Formula & Case & Functional & Remark & avg. bond length (stretching bonds) [Å] & Axial component of the bond's Cartesian interatomic force constant [eV/Å²] \\
\hline
low-cristobalite SiO2(101) (single-silanol coverage: 4.9 nm⁻²) & band of the symmetric Mo-Cl stretch of Cl bonded to Mo (one mode per cell) at the reacting site after the step O-H* + MoCl5 → O-MoCl4* + HCl, 1.6 nm² cell & r2SCAN+rVV10 & the product may have lower forms & 2.255 & 14.0 \\